{"compound": "Al2GaMg2(001) surface", "space_group": "#10", "system": "13.8 Å thick film", "method": "GGA-PBEsol", "average DOS within approximately ±0.2 eV of the Fermi level [states/eV per atom]": 0.549}
{"compound": "CoRh2Ru(11-20) surface", "space_group": "#166", "system": "7.9 Å thick film", "method": "r²SCAN", "remark": "doubtful", "average DOS within approximately ±0.2 eV of the Fermi level [states/eV per atom]": 1.159, "spin polarisation of the electronic states near the Fermi level [%]": -12.80, "maximum site-projected spin moment [μ_B]": 2.180}
{"compound": "WNbTa2C4(11-20) surface", "space_group": "#160", "system": "7.8 Å thick film", "method": "GGA-PBEsol", "average DOS within approximately ±0.2 eV of the Fermi level [states/eV per atom]": 0.464}
{"compound": "TiHfGe(001) surface", "space_group": "#139", "system": "14.7 Å thick film", "method": "r²SCAN", "average DOS within approximately ±0.2 eV of the Fermi level [states/eV per atom]": 0.836}